First-principles data

ordered HfS1.75Se0.25, neutral vacancy on the S sublattice (site 2 of 7) in a sheet, 36-atom simulation cell by HSE12 → calculated widest gap near the Fermi level 1.763 eV, largest spin moment on one atom 0.138 μB